DFT results

- Ti-Pt compound TiPt₃ [Cmmm, No. 65], under -0.5% of biaxial strain in the (110) plane: DFT-r2SCAN electronic DOS in a window of about ±0.4 eV centered on the Fermi energy 0.503 states/eV per atom
- tetragonal zircon bismuth vanadium tetraoxide [I4₁/amd, No. 141]: DFT-HSE06 calculated E_gap 3.82 eV
- α-dirhodium trioxide: DFT-PBEsol average volume per atom 10.6 Å³ per atom
- Ga3AlO6 [Cm], N substituting for O (site 2 of 6), 1 in 18: MACE-MPA-0 (machine-learned potential) substitution energy 4.42 eV
- CaGa₂C₂ (calcium gallium carbide) [P2/m, No. 10]: PET-OMat-S (machine-learned potential) lowest zone-center optical phonon frequency (negative if imaginary) 103.2 1/cm
- Y2Sc4InGaN8 [Fmm2]: DFT-PBEsol average volume per atom 12.0 Å³ per atom
- MgCd2ZnS4 [P3m1]: GLLB-SC electron effective mass 0.21 m0
- Fe2CoCu [Pmmm]: EAM (force field) average volume per atom 11.7 Å³ per atom